First-principles data

Compound  Space group  Functional  Enthalpy of formation [eV per atom]
V₃Se₄  C2/m, monoclinic  DFT-PBEsol  -0.78